DFT results

According to HISS, a Si dangling bond (backed by two N and one O) with added Br near the interface of SiO2 on Si3N4 (0.7 Å into the amorphous Si3N4 from interface 2) (remark: one site in one model; shallow levels aren't counted; a lower structure may be missing) has a charge state stable throughout the band gap of amorphous Si3N4 of 0.00 e.